First-principles data

[SCAN] Al₂NiPt (space group P2₁), +1.6% biaxial strain parallel to (010): energy difference ΔE with respect to the unstrained lattice = 7.168 meV atom⁻¹, average in-plane normal stress (+ tensile, − compressive) = 5.441 GPa